## ordered Cd₀.₅Hg₀.₅Te (P4̄m2)
PBE results
remark: doubtful: it includes the strain energy of another functional's geometry
energy of mixing from HgTe and CdTe in the F-43m structure: 4.534 meV/atom